First-principles data

formula  symmetry  system  theory  remark  result
PbMnTi2O6  P4/mmm  -  PBEsol  without LO-TO splitting  maximum zone-center phonon frequency (no LO-TO splitting) 812 1/cm
AgLaOSe  P3m1  -  LDA  -  formation enthalpy -1.78 eV/atom
Au2WS4  P-42m  -  LDA  -  theoretical minimum direct band gap 0.901 eV
HfSiC2  Cm  -2% biaxial strain in the (001) plane  LDA  -  strain-induced change in total energy 13.16 meV per atom; mean in-plane normal stress in the tension-positive convention -9.354 GPa